First-principles data

[r²SCAN + SOC] FeB-type HfSi (Pnma), free holes (remark: The undoped crystal's own electrons and holes change the coefficient by 10 μV/K or more up to 10²¹ per cm³ at 300 K, up to 10²¹ at 600 K and up to 10²¹ at 900 K, and the second set's often at heavier doping and lower temperature too. Those values, of which some even have their sign reversed, hang on the overlap, and on giving electrons and holes the same relaxation time. HSE06 gives these bands no gap): Seebeck coefficient (1e+18 cm⁻³ doping, 300 K) = -19 μV K⁻¹, Seebeck coefficient (1e+19 cm⁻³ doping, 300 K) = -19 μV K⁻¹, Seebeck coefficient (1e+20 cm⁻³ doping, 300 K) = -18 μV K⁻¹, Seebeck coefficient (1e+21 cm⁻³ doping, 300 K) = 2 μV K⁻¹
[HSE06 + SOC] Sr2CaWO6 (Fm-3m), free holes: Seebeck coefficient (1e+18 cm⁻³ doping, 300 K) = 740 μV K⁻¹, Seebeck coefficient (1e+19 cm⁻³ doping, 300 K) = 542 μV K⁻¹, Seebeck coefficient (1e+20 cm⁻³ doping, 300 K) = 345 μV K⁻¹, Seebeck coefficient (1e+21 cm⁻³ doping, 300 K) = 162 μV K⁻¹
[r²SCAN + SOC] MgZnSi2P4 (I-4), holes: Seebeck coefficient (1e+18 cm⁻³ doping, 300 K) = 475 μV K⁻¹, Seebeck coefficient (1e+19 cm⁻³ doping, 300 K) = 295 μV K⁻¹, Seebeck coefficient (1e+20 cm⁻³ doping, 300 K) = 166 μV K⁻¹, Seebeck coefficient (1e+21 cm⁻³ doping, 300 K) = 75 μV K⁻¹
[HSE06 + SOC] Cs2SrV4O12 (P4/mmm), free holes: Seebeck coefficient (1e+18 cm⁻³ doping, 300 K) = 652 μV K⁻¹, Seebeck coefficient (1e+19 cm⁻³ doping, 300 K) = 454 μV K⁻¹, Seebeck coefficient (1e+20 cm⁻³ doping, 300 K) = 261 μV K⁻¹, Seebeck coefficient (1e+21 cm⁻³ doping, 300 K) = 87 μV K⁻¹
[HSE06 + SOC] BeAs2 (C2/c), free holes: Seebeck coefficient (1e+18 cm⁻³ doping, 300 K) = 350 μV K⁻¹, Seebeck coefficient (1e+19 cm⁻³ doping, 300 K) = 182 μV K⁻¹, Seebeck coefficient (1e+20 cm⁻³ doping, 300 K) = 84 μV K⁻¹, Seebeck coefficient (1e+21 cm⁻³ doping, 300 K) = 35 μV K⁻¹
[HSE06 + SOC] Rb2U3O8(TeO3)2 (P-1), free carriers (electrons) (remark: The electrons are so heavy that they may hop rather than move in bands, which the calculation assumes): Seebeck coefficient (1e+18 cm⁻³ doping, 300 K) = -747 μV K⁻¹, Seebeck coefficient (1e+19 cm⁻³ doping, 300 K) = -548 μV K⁻¹, Seebeck coefficient (1e+20 cm⁻³ doping, 300 K) = -348 μV K⁻¹, Seebeck coefficient (1e+21 cm⁻³ doping, 300 K) = -137 μV K⁻¹
[r²SCAN + SOC] zavaritskite (BiOF) (P4/nmm), free holes: Seebeck coefficient (1e+18 cm⁻³ doping, 300 K) = 684 μV K⁻¹, Seebeck coefficient (1e+19 cm⁻³ doping, 300 K) = 485 μV K⁻¹, Seebeck coefficient (1e+20 cm⁻³ doping, 300 K) = 288 μV K⁻¹, Seebeck coefficient (1e+21 cm⁻³ doping, 300 K) = 104 μV K⁻¹
[HSE06 + SOC] Cd2TeSe (I-42d), free carriers (electrons): Seebeck coefficient (1e+18 cm⁻³ doping, 300 K) = -209 μV K⁻¹, Seebeck coefficient (1e+19 cm⁻³ doping, 300 K) = -69 μV K⁻¹